DFT results

crystal & case & method & remark & s-orbital spin population in the atom's PAW sphere [electrons] & p-electron spin moment of the atom within its PAW sphere [electrons] & d-orbital spin population in the atom's PAW sphere [electrons] \\
\hline
amorphous InGaZnO4 of low density (5.24 g/cm³) & In atom (neighbours O at 2.05, 2.10, 2.14, 2.16 and 2.58 Å; nearest metal Zn at 3.07 Å; 2.85 Å from the defect) at an O vacancy holding two H (charge +1; as one H on metal and a hydroxyl; the missing O was bonded to 1 In, 1 Ga and 1 Zn; nearest metals Ga at 1.7 Å, Zn at 2.0 Å, Zn at 2.9 Å, In at 3.0 Å and In at 3.6 Å) & LAK on r2SCAN geometries & a learned potential made the glass & 0.010 & 0.001 & 0.000 \\